Ge$_{11}$MoTe$_8$Se$_4$(01$\bar{1}$1) surface [P3m1] | r2SCAN+rVV10 | surface energy γ 0.29 J m-2
Zr$_3$SnO$_8$(111) surface [P$\bar{4}$3m] | DFT (r2SCAN) | surface energy γ 1.29 J m-2
Rb$_7$Sc$_{15}$S$_{18}$(0001) surface [R$\bar{3}$] | r2SCAN+rVV10 | surface energy γ 0.09 J m-2
CaAl$_2$SiC$_3$(20$\bar{2}$1) surface [P6$_3$mc] | DFT (r2SCAN) (remark: may be polar) | surface energy γ 1.73 J m-2
Cs$_2$SnS$_3$(112) surface [Cmcm] | DFT (r2SCAN) | surface energy γ 0.16 J m-2
Y3Ni8Ge8 [P4/mmm], (001) surface, no spin | DFT (r2SCAN) | surface energy γ 1.15 J m-2
SnGeSe$_2$(110) surface [Pmc2$_1$] | r2SCAN+rVV10 | surface energy γ 0.37 J m-2
NaSc7HfTiN10(0001) surface [R3m, No. 160] | DFT (LDA) | surface energy γ 1.19 J m-2
BaSrRhTaO$_6$(110) surface [F$\bar{4}$3m] | DFT (r2SCAN) | surface energy γ 1.67 J m-2
Ti4Os2O [Fd-3m], (210) surface | DFT (r2SCAN) | surface energy γ 2.49 J m-2
(CO$_2$)(TeF$_6$) [P$\bar{1}$], (102) facet | r2SCAN+rVV10 | surface energy γ 0.10 J m-2
ZrPtGa(30$\bar{3}$2) surface [P$\bar{6}$2m] | DFT (r2SCAN) | surface energy γ 1.75 J m-2
FeSb2 [I4/mcm], (110) surface | DFT (r2SCAN) | surface energy γ 0.28 J m-2
NbWC$_2$(20$\bar{2}$1) surface [P6$_3$/mmc] | DFT (r2SCAN) | surface energy γ 2.42 J m-2
Ca$_4$Cu$_2$Te$_3$(01$\bar{1}$1) surface [P$\bar{3}$m1] | DFT (PBEsol) | surface energy γ 0.61 J m-2
Hf$_7$Pd$_{35}$Te$_{12}$(001) surface [I4/mmm] | DFT (r2SCAN) | surface energy γ 0.10 J m-2